DFT results

The (001) surface of Cr3Se4 (C2/m) (16.8 Å film) was studied in r2SCAN, where its electron work function equals 4.99 eV.

Within PBE, a (101) slab of Fe2LaGe2 (I4/mmm) (3.8 Å slab) (remark: doubtful) is found to have an electron work function of 4.63 eV.

A (10-10) slab of niccolite (nickel monoarsenide) (6.3 Å slab) was studied in PBE, where its electron work function equals 4.94 eV.

Bromine at the tellurium position (Br_Te) in a sheet of ordered InTe0.5Se0.5 (substitution level 1/9) was studied in PBEsol (remark: doubtful), where its electron work function equals 3.72 eV.

A (10-10) slab of IrRu (P-3m1) (9.4 Å slab) was studied in r2SCAN, where its electron work function equals 5.17 eV.

Within PBEsol, a (001) slab of gold (8.3 Å slab) is found to have an electron work function of 5.19 eV. When it is measured, the work function is 5.47 eV (fcc, single crystal, (001) face).

Within BLYP, a (110) slab of MoGeSi (I4mm) (9.2 Å slab) is found to have an electron work function of 3.87 eV.

Within LDA, a two-dimensional structure of 4Hb-tantalum(IV) selenide (number of layers: 1) is found to have an electron work function of 4.93 eV.

A (010) slab of CdPt2CaSr (Imm2) (8.8 Å slab) was studied in PBEsol, where its electron work function equals 3.30 eV.

A sheet of HfTiS2Se2 (Pm) (1 layer) was studied in PBE+D3(BJ), where its electron work function equals 5.38 eV.

A (10-10)-oriented film of In2Sr (approximately 9 Å thick) was studied in PBEsol, where its electron work function equals 4.26 eV.

A (010) slab of ordered NbAs0.75P0.25 (Cm) (5.1 Å slab) was studied in r2SCAN, where its electron work function equals 4.48 eV.

A (100) slab of InNi2La2 (P4/mbm) (7.5 Å slab) was studied in LDA, where its electron work function equals 2.84 eV.

Within PBE, a neutral Bi-on-Ge antisite in a sheet of GeBi2Te4 (under +1% of biaxial strain in its plane, 28-atom cell) (remark: doubtful) is found to have an electron work function of 4.42 eV.

A sheet of VOCl (Pmmn) (1 layer) was studied in LDA, where its electron work function equals 5.31 eV.

Within PBEsol, a (100) slab of beta-elemental tin (11.9 Å slab) is found to have an electron work function of 4.14 eV. Experimentally, it has a work function of 4.4 eV ((100) face).

A two-dimensional structure of PtSnNbSe5S was studied in LDA (remark: doubtful), where its electron work function equals 4.85 eV.

Within PBEsol, the (001) surface of FeSb2 (Pnnm) (6.2 Å film) (remark: doubtful) is found to have an electron work function of 4.34 eV.

Within r2SCAN, the (111) surface of L12 HfAl3 (Pm-3m) (11.7 Å film) is found to have an electron work function of 4.45 eV.

Within PBEsol+D3(BJ), a (100) slab of θ-CuAl2 (I4/mcm) (9.0 Å slab) is found to have an electron work function of 4.20 eV.

Within rev-vdW-DF2, a two-dimensional structure of rhombohedral indium zinc sulfide (R3m) (number of layers: 1) (remark: doubtful) is found to have an electron work function of 4.45 eV.

Within PBEsol, a (001) slab of BiZn (Pbca) (12.4 Å slab) is found to have an electron work function of 4.14 eV.

A (100) slab of ruthenium oxide (P4_2/mnm) (11.2 Å slab) was studied in PBEsol, where its electron work function equals 5.64 eV. Experimentally, RuO2 (P42/mnm) has a work function of 4.8 eV.

The (11-20) surface of Sc2Al (P63/mmc) (4.9 Å film) was studied in PBE, where its electron work function equals 3.40 eV.

Within WC, a (010) slab of titanium monosilicide (Cmmm) (4.2 Å slab) is found to have an electron work function of 3.64 eV.

Within LDA, a (100)-oriented film of NiCoSi4 (approx. thickness: 8 Å, orientation: {110} (parent cubic basis), substitution: Pt for outermost Co) is found to have an electron work function of 4.99 eV.

Within PBE, a sheet of NbWTeS3 (remark: doubtful) is found to have an electron work function of 5.69 eV.

Within PBEsol, the (110) surface of Co2ZnGe (Fm-3m) (8.0 Å film) is found to have an electron work function of 4.98 eV.

A (100) slab of ordered W0.5Mo0.5N (Imm2) (5.7 Å slab) was studied in PBEsol, where its electron work function equals 4.48 eV.

A (110)-oriented film of elemental iron (approximately 10 Å thick) was studied in PBE, where its electron work function equals 4.83 eV.

Within PBEsol, a (110)-oriented film of CuY (approximately 7 Å thick) is found to have an electron work function of 3.25 eV.

Within PBEsol, a (0001) slab of indium metal (P6_3/mmc) (19.0 Å slab) is found to have an electron work function of 3.93 eV. As measured, In (I4/mmm) has a work function of 4.2 eV.